Calculated properties

According to r2SCAN+rVV10, La₄Bi₂Te (#122) has a resistivity × MFP, worst axis of 36.0 ×10⁻¹⁶ Ω m². According to r²SCAN, LaYGaSn (#38) has a Sn 5p electron count per atom (filled states) of 2.9 and a Sn 5p-band center vs. EF (occupied states) of -2.19 eV. According to r²SCAN, Ba₂CmReO₆ (#225) has a volume per atom of 15.4 Å³ per atom. According to r²SCAN, HfNb₂Ge₂ (#127) has a minimum Ge–Ge interatomic distance of 2.57 angstrom, a nearest-neighbour Nb–Ge distance of 2.66 angstrom and a nearest-neighbour Hf–Ge distance of 2.73 angstrom.